Q: What does LDA give for polar Pca2₁ HfO2 with cation-site fractions of 6.25% La and 6.25% Nb (zero stress, one Hf28La2Nb2O64 SQS supercell, best unconstrained minimum-energy path found for switching 32 f.u.) (remark: not checked against measurements)?
A: The polarization switching barrier is 40.9 meV per formula unit.

Task: estimate the LDA result for polar Pca2₁ ZrO2 with cation-site fractions of 6.25% Y and 6.25% Ta (zero stress, one Zr28Y2Ta2O64 SQS supercell, best unconstrained minimum-energy path found for switching 32 f.u.) (remark: not checked against measurements).
Answer: polarization switching barrier 28.5 meV per formula unit

Task: estimate the r²SCAN+rVV10 result for polar orthorhombic (Pca21) Hf0.5Zr0.5O2 with uncompensated vacancies on 1.56% of the O sites ((001) film at -2% biaxial strain, one quasi-random Hf16Zr16O63 cell, uniform polarization reversal with the polar and spacer layers swapping roles) (remark: not checked against measurements).
Answer: polarization switching barrier 63.1 meV per formula unit, energy of the switched state relative to the initial state, with the dopant sites unchanged 6.3 meV per formula unit and Ps along c (ΔP/2) 60.5 μC/cm²

Task: estimate the r²SCAN+rVV10 result for Ca/Ti co-substituted wurtzite AlN with cation-site fractions of 8.33% Ca and 8.33% Ti (zero stress, one Al40Ca4Ti4N48 SQS supercell, best unconstrained minimum-energy path found for switching 48 f.u.) (remark: not checked against measurements).
Answer: polarization switching barrier 80.6 meV per formula unit